Calculated properties

1. Zr8Tl2Te9 (No. 160): r2SCAN+rVV10 density ρ 7.86 g/cm^3, formation energy ΔE_cp relative to the most competing phases 22 meV per atom, E_coh per atom 4.89 eV atom⁻¹, density of states at the Fermi level 0.30 per eV per atom
2. Ta4P (I422): r²SCAN density ρ 14.41 g/cm^3, formation energy ΔE_cp relative to the most competing phases 254 meV per atom, E_coh per atom 7.28 eV atom⁻¹, density of states at the Fermi level 0.93 per eV per atom
3. MoHg3Mg8Te12 (No. 1): r2SCAN+rVV10 density ρ 4.99 g/cm^3, formation energy ΔE_cp relative to the most competing phases 127 meV per atom, E_coh per atom 2.82 eV atom⁻¹
4. YHg2Te4 (R-3m): r2SCAN+rVV10 density ρ 6.82 g/cm^3, formation energy ΔE_cp relative to the most competing phases 117 meV per atom, E_coh per atom 2.83 eV atom⁻¹, density of states at the Fermi level 0.43 per eV per atom